{"compound": "V_O with added N near the a-Al₂O₃/a-InGa₃Zn₂O₈ interface", "system": "0.8 Å from interface 2 on the amorphous InGa₃Zn₂O₈ side", "method": "DFT (r2SCAN)", "remark": "one site in one model; shallow levels aren't counted; includes a wider rearrangement of the stack", "equilibrium charge state for EF = E_VBM of a-InGa₃Zn₂O₈ [e]": 4, "q at EF = E_CBM of amorphous InGa₃Zn₂O₈ [e]": -1}
{"compound": "an O vacancy near the interface of amorphous HfO2 on amorphous InGa3Zn2O8", "system": "2.5 Å into the amorphous InGa3Zn2O8 from interface 1", "method": "HISS", "remark": "one site in one model; shallow levels aren't counted; includes a wider rearrangement of the stack; a lower structure may be missing", "equilibrium charge state for EF = E_VBM of a-InGa₃Zn₂O₈ [e]": 2, "q at EF = E_CBM of amorphous InGa₃Zn₂O₈ [e]": 0.00}